DFT results

With PBEsol, we obtain for the (11-20) rhombohedral In₄PAs₃ surface (space group R-3m, No. 166) (d_slab = 4.0 Å) a surface energy γ of 0.54 J m⁻².
With r²SCAN, we obtain for the (111) cubic Ni₆Zn₂N surface (space group Fm-3m, No. 225) (d_slab = 12.5 Å) a surface energy γ of 1.88 J m⁻².